With r2SCAN meta-GGA, we obtain for the recoil ejection of HfF from the surface of hydroxylated monoclinic HfO2(001), with 7.6 bridging OH per nm², then modified (OH replaced by F: 5.7 per nm²) (Hf at z_top − 1.16 Å (z_top = highest atom), HfF kicked as one unit along the outward normal with its shared ligands, bonded to the surface via 4 Hf-O, 1 Hf-F and 1 F-Hf, A = 1.06 nm², T = 0 K) a mean length of its Hf-O bonds to the surface (before the kick) of 2.05 Å, a length of its Hf-F bond to the surface (before the kick) of 2.12 Å, a length of its F-Hf bond to the surface (before the kick) of 2.17 Å, a Hf-F bond length within the group (before the kick) of 2.10 Å, a total Bader charge of the group (before the kick) of 1.87 e and a Bader charge of the kicked Hf (before the kick) of 2.62 e.